Calculations on thermal ALD of Ru on Ru(0001) using Ru(CH2CHCH2)2(COD) followed by N2O (doses: 10 Pa for 2 s then 100 Pa for 10 s, with 5 s purges, cod: 1,5-cyclooctadiene) with a mean-field microkinetic model on optB88-vdW//rev-vdW-DF2 (worse than guessing on published processes) (remark: this model missed its lab check; the model has no sink for the precursor's carbon, so any that stays limits growth; no growth of Ru, with solid C favoured; that may be false, as this functional puts deposition too far uphill) yield a net Ru deposition per ALD cycle at 100 °C of 0.00 atoms/nm² and a net Ru deposition per ALD cycle at 200 °C of 0.00 atoms/nm².